Simulation summary

r2SCAN predicts that a Nd5GaSe4(1 3 0) slab (I4/m) has an adsorption energy of the undissociated N2 molecule with the r²SCAN meta-GGA of -0.39 eV.
r2SCAN gives a Rb2Zr3Te6(0 0 1) slab (C2/m) an adsorption energy of the undissociated N2 molecule with the r²SCAN meta-GGA of -0.12 eV.
r2SCAN predicts that the (310) surface of La4Pb3 (I-43d) has an adsorption energy of the undissociated N2 molecule with the r²SCAN meta-GGA of -3.72 eV.
r2SCAN gives a Nb6PdGa(1 0 0) slab (Pm-3) an adsorption energy of the undissociated N2 molecule with the r²SCAN meta-GGA of -3.68 eV.
r2SCAN predicts that a Sr2Mg2Bi3(1 0 -1) slab (C2/m) has an adsorption energy of the undissociated N2 molecule with the r²SCAN meta-GGA of -0.22 eV.
r2SCAN gives a MnCoAl2(1 0 2) slab (P4/mmm) an adsorption energy of the undissociated N2 molecule with the r²SCAN meta-GGA of -0.29 eV.
r2SCAN gives the (100) surface of Ti6PtZn (Pm-3) an adsorption energy of the undissociated N2 molecule with the r²SCAN meta-GGA of -2.85 eV.
r2SCAN gives a CsCl-type YIr(1 1 0) slab an adsorption energy of the undissociated N2 molecule with the r²SCAN meta-GGA of -0.56 eV.
r2SCAN gives a Ba11In6O3(0 0 1) slab (I4/mcm) an adsorption energy of the undissociated N2 molecule with the r²SCAN meta-GGA of -0.63 eV.
r2SCAN predicts that a Sc4PtGe3(0 0 1) slab (Pmm2) has an adsorption energy of the undissociated N2 molecule with the r²SCAN meta-GGA of -0.63 eV.
r2SCAN gives a Fe13Ga3(1 0 0) slab (Pm-3m) an adsorption energy of the undissociated N2 molecule with the r²SCAN meta-GGA of -0.88 eV.
r2SCAN predicts that the (001) surface of Y3Si2 (P4/mbm) has an adsorption energy of the undissociated N2 molecule with the r²SCAN meta-GGA of -3.88 eV.
r2SCAN gives the (111) surface of Mg8Pt4B (Fd-3m) an adsorption energy of the undissociated N2 molecule with the r²SCAN meta-GGA of -0.24 eV.